Computed values

Q: What does hybrid DFT (HSE06) give for KMg2F5 (space group Immm) (at the lattice parameters of KCd2F5)?
A: The calculated band gap is 7.39 eV.

Q: What does SCAN give for Mo2Co3Si Laves phase (at the lattice parameters of Mn2Co3Si)?
A: The calculated band gap is 0.00 eV.

Task: estimate the HSEsol result for CoCu2In3 (space group P-3m1).
Answer: calculated band gap 0.00 eV

Task: estimate the HSEsol result for Ti6C3S2 (space group C2/m) (+1% (100) biaxial strain).
Answer: calculated band gap 0.00 eV